DFT results

When Cs2TeS2 (#44) is calculated with r2SCAN+rVV10, the formation energy is -1.0 eV per atom.

We ran r2SCAN+rVV10 on K2P2O5F2 (#15) and found that its formation energy is -2.6 eV per atom.

When Hf(TeO3)2 (#143) is calculated with LDA, the formation energy is -2.1 eV per atom.

When the lutetium zinc carbide Lu3ZnC (#221) is calculated with PBEsol, the formation energy is -0.3 eV per atom.